Computed values

Within AM05, Ga2SnTe4 (No. 12) is found to have a computed bandgap of 0.0 eV.
Within PBEsol, thallium(I) orthophosphate (No. 173) is found to have a computed bandgap of 2.5 eV.
Al2As4Ba2Mg (No. 12) was studied in PBEsol, where its computed bandgap equals 0.2 eV.
Hf2O8PbSi (No. 35) was studied in HSE06, where its computed bandgap equals 2.9 eV.
Sr3Ga3Ge2SbO14 (P321) (+1.5% biaxial strain in the (0001) plane) was studied in PBEsol+D3(BJ), where its computed bandgap equals 3.1 eV.
Al3GaW4Zr4 (No. 38) was studied in r2SCAN, where its computed bandgap equals 0.0 eV.
Within HISS, TlBr2I (C2/m) is found to have a computed bandgap of 2.9 eV.
Within HSE06, cubic perovskite CsYbCl3 (Pm-3m) (+2.4% uniaxial strain along [110]) is found to have a computed bandgap of 3.1 eV.